Simulation summary

Compound	Symmetry	Case	Theory	Remark	Result
monoclinic ZrO2	P21/c	F on O's site next to Y on Zr's site, charge -1, spin 1/2, on the O site with 3 Zr at a mean 2.09 Å, about C1 symmetry, nucleus: Zr with 7 O at 2.05 to 2.29 Å, 5.71 Å from the atom with the most spin	hybrid DFT (HSE06)	not checked against measurements	⁹¹Zr nuclear quadrupole coupling constant (NQCC) -25.0 MHz; nuclear quadrupole coupling asymmetry η 0.20
InP (indium phosphide)	-	magnesium–beryllium defect pair (Mg_In–Be_In), minimum-energy configuration at every charge state	hybrid DFT (HSE06)	the pair may not be bound	lowest principal value of the elastic dipole tensor for q = -2, EF = E_VBM (positive = expansive) -12.1 eV; middle eigenvalue of the elastic dipole tensor, charge state -2, EF at the valence band maximum (positive for lattice expansion) -11.8 eV; largest principal value of the elastic dipole tensor in charge state -2 with the Fermi level at the VBM (positive for lattice expansion) -11.4 eV
[Fe(C5H7O2)(OH)(H2O)2](aq)	-	distorted trigonal bipyramidal, quintet, ligand bound by 2 carbonyl O; ligand, in any protonation state: acetylacetonate	B3LYP-D4/C-PCM with no outer waters	-	highest harmonic frequency 3837 cm⁻¹
regular Si atom (as a self-trapping site) near the interface of amorphous HfO2 on amorphous SiO2	-	2.9 Å into the amorphous SiO2 from interface 1, at a site bonded to 4 O, Fermi level at the VBM of amorphous HfO2	HISS	one site in one model; a nearby site is lower; not converged with the cell's size; not checked against measurements	energy to form charge state -2 from the neutral as-built site 13.55 eV
an extra Br atom in amorphous TiSi	-	mean over cells, most stable site half filled in equilibrium with ideal Br2 gas	PBEsol on rescaled r2SCAN geometries	not checked against measurements; a site's energy may be too low, if the glass itself settled; a most stable site has a host atom moved to another place, and a lower one may have been missed; a learned potential made the glass	log₁₀(P_gas/1 bar) at T = 25 °C 13.5; log₁₀(P_gas/1 bar) at T = 100 °C 12.7; log₁₀(P_gas/1 bar) at T = 400 °C 11.2
cubic RhAl (rhodium aluminide)	No. 221	vacancy-mediated manganese diffusion, replacing aluminum, with an aluminum-site vacancy as its partner	PBEsol on r2SCAN geometries	the same calculation in r2SCAN missed its lab check	extrinsic diffusion activation energy (fixed vacancy concentration) 2.77 eV
H-covered 2×2 In0.5Ga0.5P(001) surface	-	reaction Ga(C2H5)3(g) + H* → Ga(C2H5)2* + C2H6(g) (exchange with a surface group; the molecule's C atom bonds to the surface group's H atom, and the rest of the molecule stays on the surface) at a surface P atom, one H atom per surface dimer, 1.28 nm² supercell	rev-vdW-DF2//r2SCAN+rVV10	not checked against measurements; one random arrangement of the alloy	ΔE‡ (from the adsorbed state) 0.90 eV; ETS − E(separated reactants) -0.26 eV; reverse reaction barrier relative to the adsorbed product state 1.22 eV; overall reaction barrier, maximum energy rise from any state to a subsequent state, including product desorption 0.90 eV
P21/c Hf0.5Zr0.5O2 with 9.38% of the cations replaced by Ga and 9.38% by P	-	zero stress, one Hf13Zr13Ga3P3O64 special quasirandom structure (SQS)	hybrid DFT (HSE06)	not checked against measurements	average high-frequency dielectric constant ε∞ 4.13
amorphous In-Ga mixed oxide with a molar In-to-Ga ratio of 2:1	-	O atom (bonded to 2 In and 1 Ga; 3.72 Å from the defect) at an O vacancy holding one H (charge -1; as H on metal; the missing O was bonded to 2 In and 2 Ga; nearest metals In at 1.9 Å, Ga at 1.9 Å, Ga at 2.1 Å, In at 2.6 Å and Ga at 3.5 Å)	HSE06 on r2SCAN geometries	such values missed their lab check; a learned potential made the glass; metals trap two of the electrons, and in HSE06 such forms are almost never as stable as charge +1	¹⁷O quadrupolar coupling constant C_Q 5.06 MHz
GaP (gallium phosphide)	-	vacancy–sulfur defect pair (v_Ga–S_P), charge -1, spin 1/2, about Cs symmetry, nucleus: P with 3 Ga at 2.33 to 2.37 Å, with the most spin, mean of 2 alike	r2SCAN on HSE06 geometries	-	Voronoi spin population of the atom 0.316 electrons
Co substituting for Ni at the NiAl(110)/Ta-terminated WC-type TaN(0001) coincidence interface	-	areal solute density 1/1.51 nm⁻², commensurate 13:20 surface cells, θ = 16.1°, ε(TaN) = 1.5%, -0.6%	DFT (r2SCAN)	not checked against measurements; an idealized interface, with no sites tried inside the TaN; the host has moments that may be an artifact; its electronic state is unsure; the conductor would break within itself first	free-surface segregation energy from a substitutional site in bulk NiAl (negative if bound), solute on the NiAl fracture surface 0.01 eV
surface reaction Al(CH3)3F(ads) + PtF5(ads) → Al(CH3)2F(ads) + Pt(CH3)F5(ads) on Pt(111)	-	-	optB88-vdW//rev-vdW-DF2	this method puts whole depositions too far uphill; a bond is so stretched that an adsorbate may be little more than its pieces	reaction energy with each species adsorbed separately -0.77 eV
amorphous In-Ga-Zn-O (In:Ga:Zn = 2:3:1)	-	O atom (bonded to 2 Ga and 1 Zn; 2.73 Å from the defect) at an O vacancy (charge 0; the missing O was bonded to 1 In and 2 Ga; nearest metals Ga at 1.7 Å, Ga at 1.8 Å, In at 2.6 Å, In at 3.2 Å and Zn at 3.5 Å)	LAK on r2SCAN geometries	such values missed their lab check; a learned potential made the glass	¹⁷O quadrupolar coupling constant C_Q 5.14 MHz
gaseous AlH2(NCO)	-	name: dihydrido(isocyanato)aluminium	G0W0@ωB97X-D3(BJ)//ωB97X-D3(BJ)	-	electron binding energy of occupied level 1, numbered downward from the highest with degenerate levels taken together 11.1 eV
N(CH3)2* → CH3NCH2* + H* on O-precovered, Al-terminated Al3Ta(110) (8.6 O/nm²)	-	surface cell area 1.4 nm²	harmonic transition-state theory on rev-vdW-DF2	this method missed its lab check on clean surfaces' barriers; the surface itself rearranges; the layer rearranges into a lower form than its reference; the layer has a lower arrangement that the search missed; counts from the reactant's rearranged layer; the search may have missed a lower arrangement of the layer	200 °C forward rate constant, log10(k/s⁻¹) -2.1; 300 °C forward rate constant, log10(k/s⁻¹) 0.7; 400 °C forward rate constant, log10(k/s⁻¹) 2.7
GaN(0001) partially Cl-terminated, 3 Cl to every 4 top-layer Ga	-	one impact of a neutral 15 eV Ar atom, normal incidence, aim point 0.1 Å from the highest-lying Ga, line–atom distances 1.78 Å (Cl, 1.8 Å above top) and 1.85 Å (Cl, 1.8 Å above top), 0 K slab	PBEsol on r2SCAN geometries	not checked against measurements; one trajectory, not a mean; too near zero to tell its sign	reaction energy for initial slab + free projectile → relaxed slab + outgoing species at rest 0.08 eV
substitutional Mn (on Ti) at the (131) twin interface in Strukturbericht C54 TiSi2	-	solute coverage 2.74 nm⁻², axes a < b < c	DFT (r2SCAN)	-	shortest Mn-Si contact 2.42 Å; Bader charge qB of the Mn impurity 0.24 e; grain boundary expansion relative to the clean boundary, measured along the boundary normal 0.01 Å
AlN(10-10), with one OH on each top Al and one H on each top N	-	surface O atom (bonded to 2 H and Al; donating an H bond to Br, donating an H bond to O; 0.1 Å above the adsorbate-free surface's top heavy atom) beside reacted HBr (split into Br (with no bond to the surface) and H (on O)), coverage 1.08 per nm²	PBEsol ΔSCF on r2SCAN+rVV10 geometries	its lab check passed, but had no case like this; the surface is metastable, as it has a lower form; other products may be lower	BE(O 1s) relative to E_vac of the surface prior to adsorption (single-line experimental calibration) 538.30 eV
SiO2 film on the Si(001) substrate	-	O atom (bonded to 1 Si at 1.62 Å and 1 Sb at 1.98 Å with an angle of 135°; bonded to the added Sb; 1.7 Å into the amorphous SiO2 from the interface) at a Si dangling bond (backed by three O) with Sb in place of the Si (charge 0; 3.0 Å into the amorphous SiO2 from the interface) in a stack	HSE06 ΔSCF	atoms' shifts narrowly missed their lab check; one small model of the interface	O 1s core-level shift (CLS) referenced to the same atom in the defect-free cell -0.87 eV
reaction RhO(chd)* → Rh(chd)* + O* on Rh(100)	-	chd: 1,3-cyclohexadiene	optB88-vdW//rev-vdW-DF2	this method puts whole depositions too far uphill	reaction energy with each species adsorbed separately -0.07 eV
a-HfO2 with OH coverage of 6.7 nm⁻²	-	N atom (in C6H17HfN2O; bonded to 2 C and Hf; one of 2 alike) of the adsorbed product of the step O-Hf(NEtMe)3* + H2O → O-Hf(NEtMe)2(OH)* + HNEtMe (earlier: Hf(NEtMe)4 binds at O-H and loses NEtMe as HNEtMe), adsorbed at an areal density of 0.84/nm²	PBEsol ΔSCF on r2SCAN+rVV10 geometries	its lab check passed, but had no case like this; one small patch, and a learned potential made the glass; the product may have lower forms	BE(N 1s) relative to E_vac of the surface prior to adsorption (single-line experimental calibration) 401.84 eV
the aqueous cleavage of the Si-N bond of Si(CH3)(NH2)2-NHSiH3 (a cluster model of SiCN) by two HF	-	3 further explicit waters, etchant at 1 mol/L, its parts already together, associative path	ωB97M-V/C-PCM//B3LYP-D4	this method missed its lab check; probably overstates the barrier, as another protonated group would leave first; ωB97M-V's Si-N barriers are far below those from measured etch rates	Gibbs energy of activation at 25 °C taken as the largest increase from the reactants or any preceding minimum 39.6 kJ mol⁻¹; log10 of the pseudo-first-order Eyring rate constant per bond in s⁻¹ at 25 °C and 1 mol/L preassociated etchant 5.9
gaseous Mo(OOH)Cl3	-	-	PBE0-D3(BJ)//ωB97X-D3(BJ)	the singlet is spin-contaminated, so the true gap may be twice this	ΔE(triplet → singlet) 34.0 kJ mol⁻¹
W diffusing along the (20-21)[1-210] STGB of hcp Ru	-	-	DFT-PBEsol	the same calculation in r2SCAN missed its lab check	migration barrier of the W_Ru–V_Ru complex in the [1-210] direction 1.32 eV; migration barrier of the W_Ru–V_Ru complex in the [10-1-4] direction 2.65 eV